According to GGA-PBEsol, K2SbBiO6 (P4/mmm, no. 123) (at 4 GPa) has a N(E) within ~0.2 eV of EF of 0.254 states/eV per atom. According to HSE03, rock-salt AlSb (Fm-3m) has a calculated E_gap of 0.0 eV. In the lab, AlSb (sphalerite, F-43m) shows a band gap of 1.6 eV (298 K). According to r2SCAN+rVV10, MgFeO3 (R-3, no. 148) (+3% isotropic strain within the (0001) plane) has a calculated E_gap of 0.0 eV. At the MACE-MPA-0 (machine-learned potential) level, ordered HgS0.5Se0.5 (R-3m, no. 166) (remark: without LO-TO splitting) shows a highest optical phonon frequency at Γ of 174 cm⁻¹.